Relaxed structures from a DFT study of HI adsorbed on Mo(110) precovered with 12.5 CO per nm²

They can include metastable forms and reference structures, such as a clean host or a free molecule. Learned potentials proposed many of the starting structures, and made any amorphous part.

A slab (C14HIMo64O14), relaxed in rev-vdW-DF2 with the first 32 atoms held:
94
Lattice="10.9074 0 0 -3.6358 10.2836 0 0 0 27.5" pbc="T T F"
Mo 0 0 6
Mo 2.727 0 6
Mo 5.454 0 6
Mo 8.181 0 6
Mo -0.909 2.571 6
Mo 1.818 2.571 6
Mo 4.545 2.571 6
Mo 7.272 2.571 6
Mo -1.818 5.142 6
Mo 0.909 5.142 6
Mo 3.636 5.142 6
Mo 6.363 5.142 6
Mo -2.727 7.713 6
Mo 0 7.713 6
Mo 2.727 7.713 6
Mo 5.454 7.713 6
Mo 0.909 1.285 8.226
Mo 3.636 1.285 8.226
Mo 6.363 1.285 8.226
Mo 9.089 1.285 8.226
Mo 0 3.856 8.226
Mo 2.727 3.856 8.226
Mo 5.454 3.856 8.226
Mo 8.181 3.856 8.226
Mo -0.909 6.427 8.226
Mo 1.818 6.427 8.226
Mo 4.545 6.427 8.226
Mo 7.272 6.427 8.226
Mo -1.818 8.998 8.226
Mo 0.909 8.998 8.226
Mo 3.636 8.998 8.226
Mo 6.363 8.998 8.226
Mo 5.44 0.018 10.437
Mo 10.894 0.019 10.437
Mo 0.014 7.694 10.437
Mo 5.467 7.694 10.437
Mo -0.898 2.562 10.457
Mo 1.817 2.588 10.473
Mo 4.556 2.562 10.457
Mo 7.27 2.588 10.473
Mo 3.638 5.125 10.474
Mo 9.091 5.125 10.473
Mo 0.898 5.151 10.457
Mo 6.352 5.151 10.457
Mo -2.711 7.728 10.454
Mo 2.742 7.728 10.454
Mo -0.924 10.268 10.454
Mo 4.529 10.268 10.453
Mo 2.728 3.856 12.632
Mo 8.181 3.858 12.631
Mo -1.818 8.999 12.611
Mo 0.91 8.999 12.622
Mo 3.636 8.999 12.612
Mo 6.363 8.998 12.622
Mo 0.916 1.257 12.708
Mo 3.649 1.32 12.68
Mo 6.371 1.258 12.709
Mo 9.102 1.321 12.678
Mo 1.807 6.393 12.679
Mo 7.259 6.394 12.679
Mo -0.916 6.456 12.708
Mo 4.538 6.456 12.709
Mo 0.002 3.857 12.776
Mo 5.455 3.857 12.778
C 1.574 0.448 14.448
C 7.032 0.448 14.445
C 1.122 3.226 14.4
C 6.573 3.215 14.399
C -1.128 4.501 14.389
C 4.337 4.503 14.4
C -1.566 7.271 14.447
C 3.885 7.271 14.447
C 9.64 1.547 14.632
C 4.179 1.552 14.639
C 1.275 6.173 14.639
C 6.735 6.165 14.64
C 0.913 9.005 14.678
C 6.367 8.998 14.678
O 1.464 3.127 15.515
O 6.902 3.118 15.52
O -1.472 4.596 15.505
O 4.01 4.599 15.52
O 1.755 0.163 15.564
O 7.215 0.163 15.562
O -1.746 7.558 15.563
O 3.704 7.559 15.562
O 4.33 1.671 15.777
O 9.787 1.663 15.773
O 6.587 6.046 15.779
O 1.126 6.061 15.779
O 0.915 9.007 15.828
O 6.368 8.999 15.828
H 9.284 3.38 18.266
I -0.16 3.878 18.772

A slab (C14HIMo64O14), relaxed in rev-vdW-DF2 with the first 32 atoms held:
94
Lattice="10.9074 0 0 -3.6358 10.2836 0 0 0 27.5" pbc="T T F"
Mo 0 0 6
Mo 2.727 0 6
Mo 5.454 0 6
Mo 8.181 0 6
Mo -0.909 2.571 6
Mo 1.818 2.571 6
Mo 4.545 2.571 6
Mo 7.272 2.571 6
Mo -1.818 5.142 6
Mo 0.909 5.142 6
Mo 3.636 5.142 6
Mo 6.363 5.142 6
Mo -2.727 7.713 6
Mo 0 7.713 6
Mo 2.727 7.713 6
Mo 5.454 7.713 6
Mo 0.909 1.285 8.226
Mo 3.636 1.285 8.226
Mo 6.363 1.285 8.226
Mo 9.089 1.285 8.226
Mo 0 3.856 8.226
Mo 2.727 3.856 8.226
Mo 5.454 3.856 8.226
Mo 8.181 3.856 8.226
Mo -0.909 6.427 8.226
Mo 1.818 6.427 8.226
Mo 4.545 6.427 8.226
Mo 7.272 6.427 8.226
Mo -1.818 8.998 8.226
Mo 0.909 8.998 8.226
Mo 3.636 8.998 8.226
Mo 6.363 8.998 8.226
Mo -0.895 2.553 10.438
Mo 4.558 2.553 10.437
Mo 0.895 5.16 10.437
Mo 6.349 5.16 10.437
Mo 5.443 0.01 10.456
Mo 10.896 0.009 10.457
Mo 1.833 2.586 10.454
Mo 7.287 2.587 10.454
Mo 3.62 5.127 10.454
Mo 9.074 5.127 10.454
Mo -2.728 7.73 10.474
Mo 0.011 7.703 10.456
Mo 2.725 7.73 10.472
Mo 5.465 7.704 10.457
Mo -0.908 10.267 10.473
Mo 4.547 10.267 10.473
Mo 0.001 3.857 12.622
Mo 2.727 3.856 12.612
Mo 5.454 3.857 12.622
Mo 8.181 3.856 12.612
Mo -1.819 8.999 12.632
Mo 3.635 8.999 12.63
Mo 0.897 1.251 12.68
Mo 3.629 1.314 12.709
Mo 6.35 1.25 12.68
Mo 9.083 1.314 12.708
Mo 1.826 6.402 12.708
Mo 7.279 6.4 12.709
Mo -0.897 6.462 12.679
Mo 4.558 6.461 12.679
Mo 0.905 8.999 12.772
Mo 6.362 8.998 12.779
C 8.431 2.127 14.448
C 2.485 5.581 14.44
C 7.937 5.586 14.446
C 2.04 8.343 14.376
C 7.485 8.356 14.398
C -0.2 9.632 14.404
C 5.246 9.634 14.403
C 2.978 2.123 14.45
C 0.37 1.022 14.641
C 5.831 1.011 14.641
C -0.361 6.686 14.638
C 5.093 6.682 14.638
C 5.46 3.848 14.679
C 0.006 3.855 14.679
O 2.369 8.253 15.499
O 7.815 8.26 15.518
O -0.527 9.729 15.523
O 4.916 9.732 15.522
O 2.797 2.408 15.566
O 8.25 2.413 15.563
O 2.671 5.289 15.554
O 8.121 5.298 15.561
O 0.22 0.903 15.779
O 5.683 0.887 15.78
O 5.461 3.846 15.829
O 0.008 3.855 15.829
O -0.207 6.804 15.776
O 5.245 6.8 15.777
I 2.56 7.474 18.646
H 2.529 7.086 20.226

A slab (C14HIMo64O14), relaxed in rev-vdW-DF2 with the first 32 atoms held:
94
Lattice="10.9074 0 0 -3.6358 10.2836 0 0 0 27.5" pbc="T T F"
Mo 0 0 6
Mo 2.727 0 6
Mo 5.454 0 6
Mo 8.181 0 6
Mo -0.909 2.571 6
Mo 1.818 2.571 6
Mo 4.545 2.571 6
Mo 7.272 2.571 6
Mo -1.818 5.142 6
Mo 0.909 5.142 6
Mo 3.636 5.142 6
Mo 6.363 5.142 6
Mo -2.727 7.713 6
Mo 0 7.713 6
Mo 2.727 7.713 6
Mo 5.454 7.713 6
Mo 0.909 1.285 8.226
Mo 3.636 1.285 8.226
Mo 6.363 1.285 8.226
Mo 9.089 1.285 8.226
Mo 0 3.856 8.226
Mo 2.727 3.856 8.226
Mo 5.454 3.856 8.226
Mo 8.181 3.856 8.226
Mo -0.909 6.427 8.226
Mo 1.818 6.427 8.226
Mo 4.545 6.427 8.226
Mo 7.272 6.427 8.226
Mo -1.818 8.998 8.226
Mo 0.909 8.998 8.226
Mo 3.636 8.998 8.226
Mo 6.363 8.998 8.226
Mo 5.44 0.018 10.437
Mo 10.894 0.019 10.437
Mo 0.014 7.694 10.437
Mo 5.467 7.694 10.437
Mo -0.898 2.561 10.457
Mo 1.817 2.588 10.473
Mo 4.556 2.561 10.457
Mo 7.27 2.588 10.473
Mo 3.637 5.125 10.474
Mo 9.091 5.125 10.473
Mo 0.898 5.151 10.457
Mo 6.351 5.151 10.456
Mo -2.711 7.729 10.453
Mo 2.742 7.728 10.454
Mo -0.924 10.269 10.454
Mo 4.529 10.269 10.454
Mo 2.727 3.856 12.632
Mo 8.181 3.856 12.631
Mo -1.818 8.998 12.611
Mo 0.909 8.998 12.622
Mo 3.636 8.998 12.612
Mo 6.362 8.999 12.622
Mo 0.916 1.257 12.708
Mo 3.648 1.32 12.68
Mo 6.37 1.258 12.709
Mo 9.102 1.32 12.68
Mo 1.806 6.392 12.68
Mo 7.258 6.392 12.679
Mo -0.916 6.455 12.708
Mo 4.538 6.456 12.71
Mo 0.001 3.856 12.776
Mo 5.452 3.857 12.774
C 1.57 0.443 14.447
C 7.023 0.443 14.447
C 1.116 3.217 14.401
C 6.574 3.207 14.389
C -1.12 4.502 14.392
C 4.337 4.494 14.4
C -1.574 7.268 14.444
C 3.884 7.267 14.449
C 4.175 1.546 14.641
C 9.63 1.545 14.642
C 1.275 6.166 14.64
C 6.729 6.158 14.634
C 0.907 8.998 14.679
C 6.364 8.994 14.679
O 1.445 3.12 15.52
O 6.902 3.113 15.51
O -1.45 4.601 15.512
O 4.011 4.59 15.52
O 1.751 0.155 15.562
O 7.205 0.155 15.563
O -1.756 7.551 15.561
O 3.702 7.553 15.565
O 4.328 1.665 15.779
O 9.783 1.661 15.78
O 1.123 6.048 15.779
O 6.583 6.037 15.775
O 0.906 8.997 15.828
O 6.365 8.991 15.828
H 7.844 4.696 17.9
I 8.263 3.591 19.017

A slab (C14HIMo64O14), relaxed in rev-vdW-DF2 with the first 32 atoms held:
94
Lattice="10.9074 0 0 -3.6358 10.2836 0 0 0 27.5" pbc="T T F"
Mo 0 0 6
Mo 2.727 0 6
Mo 5.454 0 6
Mo 8.181 0 6
Mo -0.909 2.571 6
Mo 1.818 2.571 6
Mo 4.545 2.571 6
Mo 7.272 2.571 6
Mo -1.818 5.142 6
Mo 0.909 5.142 6
Mo 3.636 5.142 6
Mo 6.363 5.142 6
Mo -2.727 7.713 6
Mo 0 7.713 6
Mo 2.727 7.713 6
Mo 5.454 7.713 6
Mo 0.909 1.285 8.226
Mo 3.636 1.285 8.226
Mo 6.363 1.285 8.226
Mo 9.089 1.285 8.226
Mo 0 3.856 8.226
Mo 2.727 3.856 8.226
Mo 5.454 3.856 8.226
Mo 8.181 3.856 8.226
Mo -0.909 6.427 8.226
Mo 1.818 6.427 8.226
Mo 4.545 6.427 8.226
Mo 7.272 6.427 8.226
Mo -1.818 8.998 8.226
Mo 0.909 8.998 8.226
Mo 3.636 8.998 8.226
Mo 6.363 8.998 8.226
Mo 5.44 0.018 10.438
Mo 10.894 0.019 10.438
Mo 0.014 7.694 10.437
Mo 5.467 7.695 10.437
Mo -0.898 2.562 10.457
Mo 1.816 2.587 10.473
Mo 4.555 2.561 10.456
Mo 7.271 2.587 10.473
Mo 3.637 5.125 10.472
Mo 9.091 5.125 10.474
Mo 0.898 5.151 10.457
Mo 6.352 5.152 10.456
Mo -2.711 7.728 10.454
Mo 2.742 7.728 10.454
Mo -0.925 10.268 10.454
Mo 4.529 10.269 10.454
Mo 2.728 3.856 12.631
Mo 8.181 3.856 12.632
Mo -1.818 8.999 12.612
Mo 0.909 8.998 12.622
Mo 3.635 8.999 12.612
Mo 6.362 8.998 12.622
Mo 0.916 1.258 12.708
Mo 3.649 1.321 12.68
Mo 6.37 1.257 12.709
Mo 9.102 1.321 12.68
Mo 1.805 6.394 12.679
Mo 7.26 6.393 12.679
Mo -0.916 6.455 12.709
Mo 4.537 6.453 12.708
Mo 0.001 3.857 12.778
Mo 5.458 3.857 12.772
C 1.568 0.446 14.448
C 1.116 3.222 14.404
C 6.563 3.224 14.404
C -1.122 4.501 14.398
C 4.323 4.514 14.376
C -1.573 7.27 14.446
C 3.879 7.276 14.44
C 7.021 0.449 14.45
C 4.169 1.562 14.641
C 9.628 1.552 14.641
C 1.272 6.174 14.638
C 6.725 6.171 14.638
C 0.903 9.009 14.679
C 6.358 9.002 14.679
O 1.447 3.125 15.522
O 6.89 3.128 15.524
O -1.451 4.597 15.518
O 3.995 4.604 15.499
O 1.75 0.159 15.564
O 7.202 0.165 15.567
O -1.756 7.558 15.561
O 3.694 7.569 15.554
O 4.316 1.686 15.78
O 9.779 1.671 15.779
O 1.121 6.056 15.777
O 6.572 6.053 15.776
O 0.902 9.011 15.829
O 6.356 9.003 15.829
I 3.852 5.416 18.65
H 3.896 5.82 20.226

A slab (C14HIMo64O14), relaxed in rev-vdW-DF2 with the first 32 atoms held:
94
Lattice="10.9074 0 0 -3.6358 10.2836 0 0 0 27.5" pbc="T T F"
Mo 0 0 6
Mo 2.727 0 6
Mo 5.454 0 6
Mo 8.181 0 6
Mo -0.909 2.571 6
Mo 1.818 2.571 6
Mo 4.545 2.571 6
Mo 7.272 2.571 6
Mo -1.818 5.142 6
Mo 0.909 5.142 6
Mo 3.636 5.142 6
Mo 6.363 5.142 6
Mo -2.727 7.713 6
Mo 0 7.713 6
Mo 2.727 7.713 6
Mo 5.454 7.713 6
Mo 0.909 1.285 8.226
Mo 3.636 1.285 8.226
Mo 6.363 1.285 8.226
Mo 9.089 1.285 8.226
Mo 0 3.856 8.226
Mo 2.727 3.856 8.226
Mo 5.454 3.856 8.226
Mo 8.181 3.856 8.226
Mo -0.909 6.427 8.226
Mo 1.818 6.427 8.226
Mo 4.545 6.427 8.226
Mo 7.272 6.427 8.226
Mo -1.818 8.998 8.226
Mo 0.909 8.998 8.226
Mo 3.636 8.998 8.226
Mo 6.363 8.998 8.226
Mo 5.44 0.019 10.437
Mo 10.894 0.018 10.437
Mo 0.014 7.694 10.437
Mo 5.467 7.694 10.437
Mo -0.898 2.562 10.457
Mo 1.816 2.588 10.474
Mo 4.556 2.562 10.457
Mo 7.27 2.588 10.473
Mo 3.637 5.125 10.473
Mo 9.091 5.125 10.473
Mo 0.898 5.151 10.457
Mo 6.352 5.151 10.457
Mo -2.711 7.728 10.454
Mo 2.742 7.728 10.453
Mo -0.925 10.268 10.454
Mo 4.529 10.268 10.453
Mo 2.727 3.858 12.632
Mo 8.181 3.856 12.631
Mo -1.818 8.998 12.612
Mo 0.909 8.998 12.621
Mo 3.636 8.998 12.611
Mo 6.363 8.999 12.622
Mo 0.917 1.258 12.709
Mo 3.647 1.321 12.679
Mo 6.37 1.257 12.708
Mo 9.102 1.319 12.679
Mo 1.805 6.393 12.679
Mo 7.26 6.392 12.679
Mo -0.917 6.455 12.709
Mo 4.538 6.456 12.708
Mo 0 3.856 12.778
Mo 5.453 3.857 12.777
C 1.578 0.446 14.446
C 7.025 0.446 14.445
C 1.119 3.213 14.399
C 6.583 3.218 14.391
C -1.117 4.5 14.401
C 4.333 4.49 14.4
C -1.571 7.269 14.447
C 3.885 7.269 14.447
C 4.193 1.537 14.632
C 9.631 1.55 14.638
C 1.282 6.161 14.64
C 6.726 6.171 14.639
C 0.915 8.99 14.677
C 6.364 9.004 14.678
O 1.448 3.115 15.519
O 6.924 3.119 15.508
O -1.445 4.597 15.52
O 3.991 4.589 15.515
O 1.761 0.159 15.561
O 7.204 0.165 15.563
O -1.753 7.557 15.562
O 3.705 7.556 15.563
O 4.347 1.647 15.773
O 9.78 1.669 15.778
O 1.133 6.041 15.779
O 6.575 6.06 15.778
O 0.918 8.989 15.827
O 6.363 9.005 15.828
H 6.051 2.294 18.257
I 5.532 3.743 18.784
